We ran HSE on an aluminum dopant on an yttrium site in C-type Y₂O₃ (charge -1, spin 1/2, on the Y site with 6 O at a mean 2.28 Å, about C1 symmetry, nucleus: Y with 6 O at 2.22 to 2.38 Å, 3.83 Å from the atom with the most spin) (remark: hardly checked against measurements for such a metal; the orbital term is left out, and may be large; the isotropic part lacks core polarization) and found that its ⁸⁹Y isotropic hyperfine coupling constant is -15.0 MHz and its ⁸⁹Y dipolar hyperfine coupling constant T (A∥ = A_iso + 2T) is -1.95 MHz. When a fluorine dopant on an oxygen site adjacent to an yttrium dopant on an aluminum site in corundum (Al₂O₃) (charge 0, spin 1/2, about C1 symmetry, nucleus: Y with 6 O at 2.08 to 2.97 Å and 1 F at 2.12 Å, part of the defect and with the most spin) is calculated with PBEsol on HSE06 geometries (remark: hardly checked against measurements for such a metal; this charge is never the stable one; the orbital term is left out, and may be large; the isotropic part lacks core polarization), the ⁸⁹Y isotropic hyperfine coupling constant is -53.0 MHz and the ⁸⁹Y dipolar hyperfine coupling constant T (A∥ = A_iso + 2T) is -6.59 MHz. We ran HSE on a niobium dopant on a hafnium site adjacent to an yttrium dopant on a hafnium site in monoclinic HfO₂ (P2₁/c, No. 14) (charge +1, spin 1/2, about C1 symmetry, nucleus: Y with 7 O at 2.16 to 2.37 Å, part of the defect, 2.37 Å from the atom with the most spin) (remark: the isotropic part lacks core polarization) and found that its ⁸⁹Y isotropic hyperfine coupling constant is 2.88 MHz and its ⁸⁹Y dipolar hyperfine coupling constant T (A∥ = A_iso + 2T) is -0.16 MHz.